Simulation summary

2H-NbSe$_2$ (space group P6$_3$/mmc, No. 194), +4.5% shear strain between [1-100] and [0001] by vdW-DF-cx => density of states within about 0.2 eV of the Fermi level 0.987 states/eV per atom, energy relative to the unstrained cell 0.756 meV/atom, shear stress 0.282 GPa
tetragonal YSc$_2$Ni$_3$ (space group P4/mmm, No. 123), on the lattice of YSc2Pd3 by DFT (PBEsol) => density of states within about 0.2 eV of the Fermi level 0.750 states/eV per atom, Drude plasma energy (mean over directions) 5.150 eV, Drude plasma energy (in the basal plane) 5.264 eV, Drude plasma energy (along c) 4.916 eV, resistivity times mean free path, ρλ (mean over directions) 9.345 10⁻¹⁶ Ω m², resistivity times mean free path, ρλ (in the basal plane) 9.261 10⁻¹⁶ Ω m²
trigonal MgLaNi$_2$Zn$_2$ (space group P$\bar{3}$m1, No. 164) by DFT (PBEsol) => density of states within about 0.2 eV of the Fermi level 0.481 states/eV per atom, shear modulus (Hill average) 34.33 GPa, Young's modulus (Hill average) 91.06 GPa, elastic constant C11 150.0 GPa, elastic constant C12 82.45 GPa, elastic constant C13 51.70 GPa
orthorhombic Sr$_2$CuO$_3$ (space group Immm, No. 71), -1.2% biaxial strain in the (001) plane by DFT (PBEsol) => density of states within about 0.2 eV of the Fermi level 0.118 states/eV per atom, energy relative to the unstrained cell 2.552 meV/atom, mean in-plane stress, positive in tension -2.464 GPa
orthorhombic Ba$_2$Ni$_2$SnSbGe$_4$ (space group Amm2, No. 38) by HSE06 hybrid DFT => density of states within about 0.2 eV of the Fermi level 0.298 states/eV per atom
cubic ZrNbCr$_4$ (space group F$\bar{4}$3m, No. 216) by r2SCAN meta-GGA => density of states within about 0.2 eV of the Fermi level 0.573 states/eV per atom
hexagonal CdCu$_6$In (space group P$\bar{6}$m2, No. 187) by r²SCAN+D3(BJ) (remark: doubtful) => density of states within about 0.2 eV of the Fermi level 0.294 states/eV per atom
tetragonal Mg$_2$PdH$_4$ (space group I4/mmm, No. 139) by r2SCAN meta-GGA => density of states within about 0.2 eV of the Fermi level 0.115 states/eV per atom